Calculations on Si substituting for Al at the Σ3 (112)[1-10] symmetric tilt grain boundary in CsCl-type IrAl (substituting on the most compressed Al site, one solute atom per 0.88 nm²) with DFT (r2SCAN) (remark: not checked against measurements) yield an energy of the segregated solute minus that of the solute on a substitutional site in bulk IrAl of -0.33 eV.

With rev-vdW-DF2//r2SCAN+rVV10, we obtain for the reaction O-H* + Ti(NMe2)4 → O-Ti(NMe2)3* + HNMe2 (first ligand exchange) on hydroxylated monoclinic-phase ZrO2 (-111), bridging OH site density 4.5 per nm² (surface cell area 1.33 nm²) (remark: r2SCAN+rVV10 missed its lab check on barriers) an activation energy from the adsorbed state of 0.16 eV, an energy of the transition state above the separated reactants of -1.10 eV, an activation energy of the reverse reaction starting from the adsorbed products of 0.25 eV and an overall barrier height, largest energy difference between any state and a later, higher one, counting desorption of 0.16 eV.

With DLPNO-CCSD(T)/CBS//B3LYP-D4 plus ωB97M-V/SMD solvation, we obtain for the aqueous SiH3-Cl + H2O reaction (Si-Cl cleavage) (in neat water with 3 additional explicit waters, associative route) (remark: this method missed its lab check; no saddle was found, so a constrained structure stands in for it) a Gibbs free energy of the first transition state (Si-O bond formation) relative to the separated reactants at 25 °C of 22.0 kJ/mol.

Calculations on a shorted capacitor of tetragonal (P4mm) PbTiO3 (001) between SrO-ended SrRuO3(001) electrodes (17 cation planes thick, ending in TiO2, cubic perovskite SrRuO3 strained to fit the film, abrupt single-domain model, with Zr in place of all the outermost cations at its top interface) with r2SCAN+rVV10 (remark: not checked against measurements; sensitive to spin; a band edge is near the Fermi level in r2SCAN+rVV10, so carriers may spill into the film; carriers spilled into the film in r2SCAN+rVV10, so barriers and fields reflect a pinned band edge, not the interface) yield an interface-averaged electron Schottky barrier in the up-polarized state minus that in the down-polarized state of 0.71 eV.

Calculations on the N-for-O substitution in amorphous In-Ga oxide with 3 In to every 1 Ga (site: O, original bonds: O–In 2.06 Å, O–In 2.07 Å, O–In 2.10 Å) with DFT (r2SCAN) (remark: a learned potential made the glass; not checked against measurements, and a related check on crystals missed; one site in one model; in a larger cell the conduction band may take its electrons) yield an energy of the oxygen vacancy filling reaction with half a molecule of N2 (defect charge 0 unfilled and -1 filled, Fermi level at the conduction band minimum, negative if favoured) of 1.67 eV and an energy of the oxygen vacancy filling reaction with half a molecule of N2 (defect charge +2 unfilled and -1 filled, Fermi level at the conduction band minimum, negative if favoured) of 2.56 eV.

With DFT (r2SCAN), we obtain for polar orthorhombic (Pca21) ZrO2 with Sr on 9.38% of the cation sites and compensating vacancies on 4.69% of the O sites (stress-free, one quasi-random Zr29Sr3O61 cell, single domain, axis 1 the long one and 3 along the polarization as counted from fluorite) (remark: not checked against measurements) a second-order elastic constant C44 of 66 GPa, a second-order elastic constant C55 of 52 GPa and a second-order elastic constant C66 of 76 GPa.

With HSE06 on r2SCAN geometries, we obtain for an O atom (neighbours In at 2.11 Å (which has 4 O), Zn at 2.12 Å (5 O), In at 2.16 Å (6 O), Zn at 2.19 Å (4 O); 2.54 Å from the defect) at an O vacancy (charge +1; the missing O was bonded to 3 In; nearest metals In at 1.9 Å, In at 2.2 Å, In at 2.9 Å, Zn at 3.1 Å and Zn at 3.2 Å) in amorphous In-Zn oxide (In:Zn = 1:5) (remark: not checked against measurements; a learned potential made the glass; it may ionize in a larger cell; this form is never the stable one in HSE06) a ¹⁷O Fermi contact term of -54.3 MHz, a principal ¹⁷O hyperfine coupling constant of smallest magnitude of -42.5 MHz, an intermediate-magnitude principal value of the ¹⁷O hyperfine tensor of -42.9 MHz and a ¹⁷O HFC tensor principal value of greatest magnitude of -77.4 MHz.

Calculations on the gas-phase reaction Ti(OiPr)4 + H2 → TiH(OiPr)3 + iPrOH with PBE0-D3(BJ) yield a modulus of the imaginary harmonic frequency of the transition structure of 1113 cm^-1, a R(H-H) at the transition state, bond breaking of 1.014 Å, a Ti···O separation in the TS structure for the bond undergoing scission of 2.029 Å, a length of the incipient O-H bond at the first-order saddle point of 1.229 Å and a length of the incipient Ti-H bond at the first-order saddle point of 1.946 Å.

With r2SCAN+rVV10, we obtain for Ce-doped tetragonal ZrO2 (P42/nmc) with 18.8% of the cation sites substituted (0 GPa, Zr26Ce6O64 quasirandom supercell, single configuration) a Bader charge of Ce (average) of 2.41 e, a Bader charge of Zr (average) of 2.69 e and a Bader charge of O (average) of -1.32 e.

Calculations on gaseous ZrCl(OMe)2 (name: chlorodimethoxozirconium) with ωB97M-V//ωB97X-D3(BJ) yield a cation relaxation energy (E_relaxed − E_neutral geometry) of -0.25 eV and an energy change on structural relaxation of the anion after vertical electron attachment of -0.05 eV.

Calculations on an O atom (bonded to 2 Ga and 2 Zn; 3.65 Å from the defect) at interstitial H (charge +1; as a hydroxyl; nearest metals Ga at 2.3 Å, Zn at 2.5 Å, In at 2.5 Å, Ga at 2.6 Å and Zn at 2.9 Å) in amorphous In-Ga-Zn oxide (In:Ga:Zn = 2:1:2) with DFT (r2SCAN) (remark: not checked against measurements; a learned potential made the glass; without the cell's charged background, about 0.2 eV higher per unit of positive charge; with the core hole its sign may differ) yield an initial-state oxygen 1s core-electron binding energy minus its mean value in the film without defects of 0.25 eV and an initial-state chemical shift of the O 1s XPS binding energy from the same atom's defect-free value of 0.45 eV.

With r2SCAN+rVV10//rev-vdW-DF2, we obtain for HCO* → CO* + H* on Pt(111) (remark: not checked against measurements) a reaction energy with each species adsorbed separately of -1.18 eV.

Calculations on S_O in alpha-Al2O3 (R-3c, no. 167) (spin-polarized, total moment 1 μB at charge state +1 and 0 μB at charge state 0) with hybrid DFT (HSE06) (remark: one charge is never the lowest (negative U)) yield a (0/+) level relative to the valence band maximum of 1.76 eV and a (0/+) level's depth below the conduction band minimum of 6.35 eV.

Calculations on the reaction Ru(dmpd)2 → Ru(dmpd)* + dmpd* (with further changes of bonds; Ru(dmpd)2 = bis(2,4-dimethylpentadienyl)ruthenium) on bare C54 TiSi2(001) surface (1.57 nm² surface unit cell) with rev-vdW-DF2//r2SCAN+rVV10 (remark: r2SCAN+rVV10 missed its lab check on barriers; a higher saddle may lie on the way; other bonds change too; the saddle may be that of another motion; the slab has a lower form) yield a saddle-point energy relative to the isolated reactants of -1.73 eV.

With DFT-PBEsol, we obtain for Ce-doped tetragonal ZrO2 (P42/nmc) with 6.25% of the cation sites substituted (coherent with the (111) plane of the polar phase at -1% biaxial strain, in its own most stable orientation, one SQS supercell (Zr30Ce2O64)) (remark: not checked against measurements) a min(apc, bpc, cpc) of 5.078 Å, a length of the middle pseudocubic axis of 5.083 Å and a maximum pseudocubic lattice parameter of 5.195 Å.

Calculations on hydrogen interstitial close to the amorphous SiO2/amorphous InGaZnO4 interface (1.9 Å deep in the amorphous InGaZnO4 measured from interface #2, number of O bonds 1 for charge +1 e and 1 for charge -1 e) with DFT (r2SCAN) (remark: one site in one model; one charge is only metastable; the glass itself may hold the carrier; the H stays a proton, with its electrons on the stack's own atoms; the same calculation in HSE06 missed its lab check) yield a +1/-1 trap level above the valence band edge of amorphous InGaZnO4 of 2.33 eV.

Calculations on the (322) Mo surface (Im-3m, no. 229) (off-cut from (211), not reconstructed) with RPBE on rescaled PBEsol geometries (remark: not checked against measurements) yield a vacuum work function of 3.81 eV. In experiments on Mo (Im-3m), the work function is 4.55 eV (zero-temperature intercept of linear fit in T).

Calculations on tricarbonyl(trimethylenemethane)ruthenium adsorbed on a full inhibitor layer of 1,2,4-triazole (bound by triazole → C2H3N3*; 3.8 per nm²), less one molecule per cell, on bare Ru(0001) (1.57 nm² cell) with transition-state theory on optB88-vdW//r2SCAN+rVV10 (remark: not checked against measurements; it binds more strongly between the inhibitors; with estimated vibrations) yield an Arrhenius E_des for intact molecular desorption at 250 °C of 0.81 eV, a log10 k_des (k_des in s⁻¹) for desorption of the intact molecule at 150 °C of 7.9, a log10 k_des (k_des in s⁻¹) for desorption of the intact molecule at 250 °C of 9.7 and a log10 k_des (k_des in s⁻¹) for desorption of the intact molecule at 350 °C of 11.0.

Calculations on an ordered alloy formed by replacing 1 out of every 8 As atoms with P in GaAs (F-43m, no. 216) (F-43m Ga8As7P cell, zero net charge, [111] tensile loading, transverse and shear stresses relaxed) with DFT (r2SCAN) yield a volumetric strain at a tensile strain of 15% of 12.0 % and a volumetric strain at a tensile strain of 17.5% of 14.4 %.

With PBEsol ΔSCF on r2SCAN+rVV10 geometries, we obtain for a C atom (in C5H13O2Si; bonded to 3 H and C) of the adsorbed product of the step O-H* + Si(nPr)(OMe)3 → O-Si(nPr)(OMe)2* + MeOH on amorphous SiO2 with a surface OH density of 4.1 nm⁻² (areal coverage of 0.69 per square nanometer) (remark: not checked against measurements; one small patch, and a learned potential made the glass; the surface is metastable, as it has a lower form; the product may have lower forms) a core-level C 1s binding-energy shift (relative to C bonded to 3 H and C in gaseous Si(nPr)(OMe)3) of 0.23 eV.

Calculations on the first intermediate in the aqueous cleavage of the Si-N bond of Si(NHSiH3)2(NH2)-NH2 (a cluster model of silicon nitride) by water (helped by H2PO4⁻) (3 further explicit waters, etchant at 1 mol/L, associative path; at this point: adduct) with ωB97M-V/SMD//B3LYP-D4 yield a WBI(Si–N_leaving) of 0.38, an IAO atomic charge at the Si centre of 1.71 e, a net atomic charge of the leaving N from IAO population analysis of -0.76 e and a Wiberg bond order of the new Si–O bond of 0.52.

With r2SCAN-D4//ωB97X-D3(BJ), we obtain for dissociative electron ionisation of an isolated C5F12 molecule into CF3CF2CF2CF2CF2⁺, atomic fluorine and 2 outgoing electrons (parent molecule: perfluoropentane) a thermodynamic energy threshold E_thr at 0 K of 13.99 eV.

Calculations on an O atom (bonded to 3 In and 1 Ga; 2.60 Å from the defect) at an O vacancy holding one H (charge -1; as H on metal; the missing O was bonded to 2 In and 1 Ga; nearest metals In at 1.9 Å, Ga at 2.1 Å, In at 2.3 Å, Zn at 2.7 Å and Zn at 3.2 Å) in amorphous In-Ga-Zn-O (In:Ga:Zn = 2:1:1) with DFT (r2SCAN) (remark: such values missed their lab check; a learned potential made the glass; it may ionize in a larger cell; metals trap two of the electrons, and in HSE06 such forms are almost never as stable as charge +1) yield an electric quadrupole coupling constant C_Q of the O-17 nucleus of -3.76 MHz and a quadrupolar asymmetry of 0.88.

Calculations on H2S adsorbed on bare rutile-phase TiO2(110) (not dissociated, surface concentration 0.87E14 cm-2) with rev-vdW-DF2//r2SCAN+rVV10 (remark: not checked against measurements; depends on the slab's thickness) yield a binding energy to the surface (negative if bound) of -0.73 eV.

With HSE06 on r2SCAN geometries, we obtain for an O atom (bonded to 1 In and 3 Zn at 1.95 to 2.08 Å) in amorphous In-Zn-O with In:Zn = 1:1 (quenched structure 2, no defects) (remark: such values missed their lab check; a learned potential made the glass) an electric quadrupole coupling constant C_Q of the O-17 nucleus of -3.41 MHz.

Calculations on the reaction O-H* + Hf(NMe2)4 → O-Hf(NMe2)3* + HNMe2 (Hf(NMe2)4 = tetrakis(dimethylamido)hafnium) at a full inhibitor layer of butanethiol (bound by BuSH + OH* → C4H9S* + H2O; 3.3 per nm²) on amorphous HfO2 with 6.7 OH per nm² (1.19 nm² cell, gas at 10 Pa) with transition-state theory on ωB97M-V//r2SCAN+rVV10 (remark: not checked against measurements; no saddle was found; one patch of a glass that a learned potential made; the products lie above the transition state; with estimated vibrations) yield a log10 of the net rate per site in s⁻¹ at 150 °C, ignoring competing reactions of 3.2, a log10 of the net rate per site in s⁻¹ at 250 °C, ignoring competing reactions of 1.2 and a log10 of the net rate per site in s⁻¹ at 350 °C, ignoring competing reactions of -0.2.

Calculations on CHF3 adsorbed on Si(110), with one H on each top Si atom (coverage 0.80 per nm², intact) with rev-vdW-DF2//r2SCAN+rVV10 (remark: not checked against measurements) yield a binding energy to the surface (negative if bound) of -0.14 eV.

With B2GP-PLYP-D3(BJ)//ωB97X-D3(BJ), we obtain for gaseous Se(OEt)⁺ (triplet, cation of: ethoxoselenium) (remark: the singlet is spin-contaminated, so the true gap is probably about twice this) a singlet–triplet splitting ΔEST (singlet minus triplet, no ZPE) of 0.29 eV.

Calculations on an O atom (bonded to 1 In and 2 Zn; 3.22 Å from the defect) at an O vacancy (charge 0; the missing O was bonded to 2 In and 1 Ga; nearest metals In at 1.7 Å, Ga at 1.7 Å, In at 1.8 Å, Zn at 3.4 Å and In at 3.8 Å) in low-density non-crystalline InGaZnO4 (mass density 4.75 g/cm³) with LAK on r2SCAN geometries (remark: such values missed their lab check; a learned potential made the glass) yield an electric quadrupole coupling constant C_Q of the O-17 nucleus of 4.17 MHz.

With hybrid DFT (HSE06), we obtain for monoclinic HfO2 (space group P21/c) with 12.5% Ce on the cation sublattice, the dopants stacked plane by plane in adjacent cation planes perpendicular to the c axis of the polar phase (Hf28Ce4O64 supercell, zero stress) (remark: not checked against measurements) an orientationally averaged ε∞ of 4.40.

With hybrid DFT (HSE06), we obtain for the (Mg_Ga + V_O) complex in beta-Ga2O3 (C2/m, no. 12) (charge 0, spin 1/2, on the O site with 3 Ga at a mean 1.91 Å and the Ga site with 6 O at a mean 2.00 Å, about C1 symmetry, nucleus: Ga with 3 O at 1.84 to 1.87 Å, with the most spin) (remark: this charge is never the stable one; the isotropic part lacks core polarization) a Fermi contact term for ⁶⁹Ga of 2413 MHz and a b(⁶⁹Ga) (axial hf term, A∥ = a + 2b) of 79.6 MHz.

With RPBE//rev-vdW-DF2, we obtain for IrF6* on CH3-precovered Ir(111), 5.8 CH3 nm⁻² (1.03 nm² surface supercell) (remark: the same calculation in rev-vdW-DF2 missed its lab check on clean surfaces) a ΔE_ads (negative for stable adsorption) of -0.72 eV and a change in E_ads with respect to the pristine surface (positive = less strongly bound) of 0.49 eV.